{"formula": "SnHfO4", "sg": "P2/c", "xc": "PBEsol", "mean distance from the Sn site to its 7 nearest neighbours [Å]": 2.245}